Simulation summary

w-AlN, C–Ge complex (C_N–Ge_Al), charge -1, spin 1/2, about Cs symmetry, nucleus: N with 3 Al at 1.85 to 1.87 Å and 1 Ge at 2.02 Å, 2.02 Å from the atom with the most spin, mean of 2 alike by PBEsol on HSE06 geometries (remark: this charge is never the stable one) → isotropic ¹⁴N hyperfine coupling a 63.7 MHz, axial ¹⁴N hyperfine coupling b (A∥ = a + 2b) 5.04 MHz, quadrupole coupling eQVzz/h of ¹⁴N 1.37 MHz, net spin on the atom (in its Voronoi cell) 0.123 electrons
beta-Si3N4, Mg–Ti complex (Mg_Si–Ti_Si), charge -1, spin 1/2, about C1 symmetry, nucleus: N with 3 Si at 1.74 to 1.76 Å, 2.86 Å from the atom with the most spin by r2SCAN on HSE06 geometries (remark: in a test radical the isotropic part was over 25% off the all-electron value) → isotropic ¹⁴N hyperfine coupling a 6.97 MHz, axial ¹⁴N hyperfine coupling b (A∥ = a + 2b) 4.94 MHz
zincblende BN, vacancy–H complex (V_N–H_i), charge +1, spin 1/2, about C3v symmetry, nucleus: N with 4 B at 1.54 to 1.56 Å, 2.21 Å from the atom with the most spin, mean of 3 alike by HSE06 → isotropic ¹⁴N hyperfine coupling a 4.17 MHz, axial ¹⁴N hyperfine coupling b (A∥ = a + 2b) 0.96 MHz, net spin on the atom (in its Voronoi cell) 0.012 electrons, net s spin on the atom (in its PAW sphere) 0.001 electrons, net p spin on the atom (in its PAW sphere) 0.007 electrons
wurtzite GaN [P63mc], interstitial Rh, charge +1, spin 1, about C3v symmetry, nucleus: N with 4 Ga at 1.92 to 2.13 Å and 1 Rh at 2.22 Å, 2.22 Å from the atom with the most spin, mean of 3 alike by r2SCAN on HSE06 geometries (remark: in a test radical the isotropic part was over 25% off the all-electron value) → isotropic ¹⁴N hyperfine coupling a 14.0 MHz, axial ¹⁴N hyperfine coupling b (A∥ = a + 2b) 1.84 MHz